Computed values

Task: estimate the DFT (PBEsol) result for B2Na3Pt4 (Amm2).
Answer: E_form -0.34 eV/atom

Experimentally, CaO2 (CaC2 type, I4/mmm) has a formation enthalpy of -157.5 kcal/mol (298 K).
Task: estimate the hybrid DFT (HSE06) result for CaO2 (calcium peroxide) (C2/c).
Answer: E_form -1.99 eV/atom

Task: estimate the r²SCAN+rVV10 result for BeI4Na2 (Fddd).
Answer: E_form -1.07 eV/atom

Q: What does DFT (r2SCAN) give for Be2H2Zr (P6/mmm)?
A: The E_form is -0.32 eV/atom.

Task: estimate the DFT (r2SCAN) result for CaI3Rb (Cmcm).
Answer: E_form -1.82 eV/atom

Q: What does DFT (r2SCAN) give for CaSn6Sr (Fm-3m)?
A: The E_form is -0.36 eV/atom.

Q: What does DFT (r2SCAN) give for BeGeO3 (Cc)?
A: The E_form is -2.19 eV/atom.

Q: What does DFT (r2SCAN) give for B4CZr3 (R-3m)?
A: The E_form is -1.02 eV/atom.

Task: estimate the DFT (r2SCAN) result for NaNb3O9Zn (Cc).
Answer: E_form -2.64 eV/atom

Task: estimate the r²SCAN+rVV10 result for Hf5Si3N (I4/mcm).
Answer: E_form -1.02 eV/atom

Q: What does r²SCAN+rVV10 give for NSb2Th (I4/mmm)?
A: The E_form is -1.02 eV/atom.

Q: What does r²SCAN+rVV10 give for Cs2LiLaI6 (P21/c)?
A: The E_form is -1.71 eV/atom.

Q: What does DFT (r2SCAN) give for BiIrMg (F-43m)?
A: The E_form is -0.19 eV/atom.

Q: What does DFT (r2SCAN) give for IrMgPtSc (F-43m)?
A: The E_form is -0.96 eV/atom.

Task: estimate the DFT (r2SCAN) result for AuCsH2O2 (C2).
Answer: E_form -1.03 eV/atom

Q: What does DFT (r2SCAN) give for CaLu2Pd3 (P4/mmm)?
A: The E_form is -0.88 eV/atom.

Task: estimate the DFT (r2SCAN) result for CuLuO2 (R-3m).
Answer: E_form -2.57 eV/atom

Task: estimate the r²SCAN+rVV10 result for FN2SiTi (R3m).
Answer: E_form -1.91 eV/atom

Task: estimate the DFT (r2SCAN) result for AgLuS2 (P-3m1).
Answer: E_form -1.49 eV/atom

Task: estimate the r²SCAN+rVV10 result for Lu2O2Pb (I4/mmm).
Answer: E_form -2.78 eV/atom

Q: What does DFT (r2SCAN) give for KPb2TbTl4 (P4/mmm)?
A: The E_form is -0.18 eV/atom.

Q: What does r²SCAN+rVV10 give for As2Cu3KLi2 (R-3m)?
A: The E_form is -0.35 eV/atom.

Task: estimate the DFT (r2SCAN) result for C4LiNaSi2 (P3m1).
Answer: E_form 0.31 eV/atom

Task: estimate the DFT (r2SCAN) result for HfTiNi (Ima2).
Answer: E_form -0.30 eV/atom